With PBEsol, we obtain for SnPt₃Sc₄ (Pmm2) a density of states within about 0.4 eV of the Fermi energy of 0.681 states/eV per atom.
With PBEsol, we obtain for platinum replacing cobalt (next to 12 Co) in Co₂₁B₆Ge₂ (Fm3̄m) (1/21 substitution) a density of states within about 0.4 eV of the Fermi energy of 1.133 states/eV per atom, a spin polarization ratio near the Fermi energy of -29.82 %, a M_tot per cell of 16.14 μ_B and a max. atomic spin moment m_s of 1.086 μ_B.